Computed values

formula, functional, formation energy per atom [eV per atom], experimental value
β-ruthenium tetraphosphide, r²SCAN-L, -0.46, -
rock-salt niobium nitride, GGA-PBE, -0.96, NbN (hexagonal): formation enthalpy = -56.8 kcal/mol